Calculated properties

Formula; Space group; Functional; Density of states within about 0.2 eV of the Fermi level [states/eV per atom]
Al3Mo; P6_3/mmc, no. 194; r2SCAN meta-GGA; 0.675